Formula	Functional	Shortest bond from adsorbate Sc to surface Al [Å]	Shortest bond from adsorbate Sc to surface Sc [Å]	Shortest bond from adsorbate C to surface Al [Å]	Shortest bond from adsorbate C to surface Sc [Å]	Shortest bond from adsorbate N to surface Sc [Å]	Longest Sc-N bond length within the adsorbate [Å]
Sc(CH3NC(CH3)NCH2) adsorbate on the Al3Sc(111) slab with a terminating layer of Al and Sc	rev-vdW-DF2	2.72	3.34	2.22	2.54	2.27	2.19